1. CdIn2SiO6 (R3): MACE-MPA-0+D3(BJ) (machine-learned potential) elastic tensor component C44 54.94 GPa, Poisson's ratio νH in the Hill approximation 0.324, longitudinal acoustic velocity (polycrystalline average) 6.108 km s⁻¹, S-wave velocity of the polycrystalline material 3.119 km s⁻¹, Debye temperature from elastic constants 459.6 K
2. Ga3Al2BAs6 (P3m1): DFT-LDA E_f -0.2 eV/atom